DFT results

MACE-MPA-0 (machine-learned potential) gives Pb₆S₅Te [P2/m] a Hill shear modulus of 23.08 GPa, a VRH Young's modulus of 59.35 GPa, a VRH Poisson's ratio of 0.286, a longitudinal sound speed in the polycrystalline material of 3.223 km s⁻¹, a shear sound speed (polycrystalline) of 1.765 km s⁻¹ and a ΘD (elastic) of 191.6 K.
HSE06 hybrid DFT predicts that Cs3InBr4 [I4/mmm] has a Hill shear modulus of 5.44 GPa, a VRH Young's modulus of 14.18 GPa, an elastic tensor component C11 of 26.55 GPa, an elastic tensor component C12 of 4.50 GPa, an elastic tensor component C13 of 4.86 GPa and an elastic tensor component C33 of 27.10 GPa.
DFT (PBEsol) gives Ba₂GeO₂Te₂ [P2₁/m] a Hill shear modulus of 20.91 GPa, a VRH Young's modulus of 53.18 GPa, a VRH Poisson's ratio of 0.272, a longitudinal sound speed in the polycrystalline material of 3.350 km s⁻¹ and a shear sound speed (polycrystalline) of 1.875 km s⁻¹.
PET-OMat-S (machine-learned potential) gives Al₅NiY [P4/mmm] a Hill shear modulus of 62.87 GPa, a VRH Young's modulus of 152.2 GPa, an elastic tensor component C11 of 182.9 GPa, an elastic tensor component C12 of 26.66 GPa, an elastic tensor component C13 of 46.97 GPa and an elastic tensor component C33 of 181.8 GPa.
PET-OMat-S (machine-learned potential) gives CoPtNi5 [R3m] a Hill shear modulus of 94.50 GPa, a VRH Young's modulus of 246.3 GPa, an elastic tensor component C11 of 367.7 GPa, an elastic tensor component C12 of 150.1 GPa, an elastic tensor component C13 of 118.3 GPa and an elastic tensor component C33 of 367.2 GPa.
DFT-LDA predicts that cubic inverse perovskite Ca₃GeO has a Hill shear modulus of 57.52 GPa, a VRH Young's modulus of 135.8 GPa, an elastic tensor component C11 of 151.7 GPa, an elastic tensor component C12 of 30.39 GPa, an elastic tensor component C44 of 55.52 GPa and a VRH Poisson's ratio of 0.180.
DFT (PBEsol) gives Pb3Sn3Se2Te4 [C2/m] a Hill shear modulus of 27.92 GPa, a VRH Young's modulus of 70.00 GPa and a VRH Poisson's ratio of 0.254.
PET-MAD-S 1.6 (machine-learned potential) gives GePdPt [I4̄m2] a Hill shear modulus of 39.58 GPa, a VRH Young's modulus of 109.9 GPa, an elastic tensor component C11 of 210.8 GPa, an elastic tensor component C12 of 148.8 GPa, an elastic tensor component C13 of 150.6 GPa and an elastic tensor component C33 of 172.3 GPa.